Simulation summary

crystal; space group; case; method; remark; result
PhEt-covered molybdenum (111) surface; -; 1.55 nm² cell, PhEt: ethylbenzene; rev-vdW-DF2; -; "work function Φ at 0.6 nm⁻² 3.71 eV; average net Bader charge on each adsorbate at 0.6 nm^-2 -1.11 e; work function Φ at 1.9 nm⁻² 3.27 eV; average net Bader charge on each adsorbate at 1.9 nm^-2 -1.24 e; work function Φ at 2.6 nm⁻² 3.24 eV; average net Bader charge on each adsorbate at 2.6 nm^-2 -1.00 e"
CHC-covered Ni/Si-terminated NiSi(111); -; 1.16 nm² cell; rev-vdW-DF2; "the surface itself rearranges; lies above a mixture of thinner and denser layers in rev-vdW-DF2"; "work function Φ at 7.8 nm⁻² 3.95 eV; average net Bader charge on each adsorbate at 7.8 nm^-2 -1.83 e"
Al-terminated Al₃Ti(110) with an adlayer of O atoms; -; 1.4 nm² cell; rev-vdW-DF2; -; "work function Φ at 0.7 nm⁻² 4.27 eV; average net Bader charge on each adsorbate at 0.7 nm^-2 -1.65 e"
Re lattice-matched in-plane to an Rh(111) substrate; -; 3 monolayers; r²SCAN+rVV10; the slab's magnetism may be an artefact; "work function (WF) 5.39 eV; nearest-neighbor distance from the first layer to substrate Rh 2.63 Å; Bader partial charge per atom in the first layer 0.20 e; absolute Hirshfeld spin moment per atom of the top layer 0.00 μB; d-band center of the top layer relative to the Fermi level -0.73 eV"
SiF overlayer on CsCl-structured RuSi(110) with both Ru and Si exposed; -; 0.97 nm² cell; rev-vdW-DF2; the surface itself rearranges; "work function Φ at 9.3 nm⁻² 6.43 eV; average net Bader charge on each adsorbate at 9.3 nm^-2 0.29 e; work function Φ at 10.3 nm⁻² 6.45 eV; average net Bader charge on each adsorbate at 10.3 nm^-2 0.24 e; work function Φ at 12.3 nm⁻² 6.49 eV; average net Bader charge on each adsorbate at 12.3 nm^-2 0.27 e"
Ti lattice-matched in-plane to an Rh(111) substrate; -; 2 monolayers; r²SCAN+rVV10; the slab's magnetism may be an artefact; "work function (WF) 4.49 eV; nearest-neighbor distance from the first layer to substrate Rh 2.64 Å; absolute Hirshfeld spin moment per atom of the top layer 0.98 μB; d-band center of the top layer relative to the Fermi level 1.40 eV"
one Mg atom on free-standing graphene with a four-atom hole (one C and its three neighbours) whose 6 rim atoms each carry one H; -; where it lands, in a periodic sheet of 74 atoms; r²SCAN+rVV10; -; work function Φ from the vacuum level on the atom's side 4.22 eV
aluminum; No. 225; suspended (111)-oriented film, 0.92 nm in thickness,, 4 atomic layers; r²SCAN; this method missed its lab check on elements' work functions; WF 4.10 eV
Si-terminated RhSi(011) surface (MnP type, axes b < a < c) with adsorbed I atoms; -; 1.58 nm² cell; rev-vdW-DF2; lies above a mixture of thinner and denser layers in rev-vdW-DF2; "work function Φ at 8.2 nm⁻² 5.02 eV; average net Bader charge on each adsorbate at 8.2 nm^-2 -0.22 e; work function Φ at 8.8 nm⁻² 5.01 eV; average net Bader charge on each adsorbate at 8.8 nm^-2 -0.19 e"
Pt lattice-matched in-plane to an Pd(100) substrate; -; 3 monolayers; r²SCAN+rVV10; the slab's magnetism may be an artefact; "work function (WF) 5.82 eV; nearest-neighbor distance from the first layer to substrate Pd 2.77 Å; Bader partial charge per atom in the first layer -0.06 e; absolute Hirshfeld spin moment per atom of the top layer 0.22 μB; d-band center of the top layer relative to the Fermi level -2.29 eV"
platinum; No. 225; suspended (110)-oriented film, 0.69 nm in thickness,, 5 atomic layers; r²SCAN on rescaled PBEsol geometries; this method missed its lab check on elements' work functions; WF 5.02 eV
CH adlayer on the Si-terminated C49-TiSi₂(021) surface (a < c < b); -; 1.36 nm² cell; rev-vdW-DF2; -; "work function Φ at 4.4 nm⁻² 4.09 eV; average net Bader charge on each adsorbate at 4.4 nm^-2 -1.76 e; work function Φ at 5.9 nm⁻² 4.05 eV; average net Bader charge on each adsorbate at 5.9 nm^-2 -1.69 e; work function Φ at 7.4 nm⁻² 3.78 eV; average net Bader charge on each adsorbate at 7.4 nm^-2 -1.74 e"